## tetragonal MnGa$_{5}$ (space group No. 140), point defect Ge$_\text{Ga}$ (9-fold site), on 1 of 20 sublattice sites
HSE06 results
remark: doubtful
total spin magnetic moment of the cell: 11.51 μ_B

## Ti2Si (space group I4/mcm)
PBEsol results
average DOS within approximately ±0.2 eV of the Fermi level: 0.508 states/eV per atom

## tetragonal TiMoCu (space group No. 129)
EAM (force field) results
elastic stiffness constant C$_{44}$: 82.59 GPa
Poisson's ratio (Hill): 0.294
polycrystalline longitudinal sound velocity: 5.512 km/s
transverse elastic wave velocity in the polycrystal: 2.975 km/s
Debye temperature Θ$_{D}$ from the average sound velocity: 399.4 K

## tetragonal Ti$_{6}$CoCu(100) (space group No. 139), 10.5 Å thick film
HSE06 results
remark: doubtful: it includes the strain energy of another functional's geometry
surface formation energy: 1.93 J/m²

## monoclinic CsAsH (space group No. 12), point defect V$_\text{H}^{0}$, 54 atoms per supercell
DD-PBE0 results
total spin magnetic moment of the cell: 1 μ_B
max. atomic spin moment m$_{s}$: 0.236 μ_B

## monoclinic ZrSnSe$_{4}$ (space group No. 10)
r2SCAN+D3(BJ) results
average DOS within approximately ±0.2 eV of the Fermi level: 0.164 states/eV per atom

## orthorhombic TaWS$_{4}$ (space group No. 59), point defect V$_\text{S}^{0}$ (next to 2 Ta and 1 W), 24-atom simulation cell, with respect to the elemental phases
r2SCAN+D3(BJ) results
defect formation enthalpy ΔH$_{f}$: 3.38 eV

## YAg6Al4 (space group P-6m2), neutral Al vacancy (10-fold site), 33-atom cell
PBEsol results
average DOS within approximately ±0.4 eV of the Fermi level: 0.403 states/eV per atom

## WNb3CN3(11-20) (space group P3m1, #156), 7.3 Å thick layer
HSE06 results
work function φ: 4.23 eV

## SbTe (space group P-3m1), Co substituting for Sb (site 1 of 3), 1 in 18
SOGGA results
remark: doubtful
total spin magnetic moment of the cell: 0.228 μ_B
max. atomic spin moment m$_{s}$: 0.167 μ_B

## triclinic Ca$_{5}$H$_{5}$BrCl$_{9}$ (space group No. 1), distant dopant pair
HISS+SOC results
calculated widest DOS gap near the Fermi level E$_{F}$: 7.659 eV
calculated highest occupied to lowest unoccupied eigenvalue gap: 7.659 eV

## rhombohedral ordered PbS$_{0.6}$Te$_{0.4}$(010) (space group No. 166), 4.3 Å thick film
HISS results
remark: doubtful: it includes the strain energy of another functional's geometry
surface formation energy: 0.17 J/m²

## RhCu2Al3 (space group P-3m1), neutral Al vacancy (8-fold site), 36-atom cell, from the pure elements
r²SCAN results
remark: doubtful
defect formation enthalpy ΔH$_{f}$: 1.72 eV

## tetragonal Pt$_{5}$PdZn$_{4}$ (space group No. 123)
PET-OMat-S (machine-learned potential) results
E$_{form}$: -0.47 eV/atom

## hexagonal ZrAgAl(11$\bar{2}$0) (space group No. 194), 6.8 Å thick film
r²SCAN results
mean nearest-neighbour (NN) spacing: 2.760 Å
separation of the film's two opposite outermost atomic planes: 4.751 Å
shortest interatomic distance d$_{min}$: 2.644 Å

## NbWV2S8 (space group P3m1), Y substituting for Nb, 1 in 4
HSE06+D3(BJ) results
average DOS within approximately ±0.4 eV of the Fermi level: 0.105 states/eV per atom
spin polarization ratio near the Fermi energy: 13.59 %
total spin magnetic moment of the cell: 7.971 μ_B
max. atomic spin moment m$_{s}$: 1.073 μ_B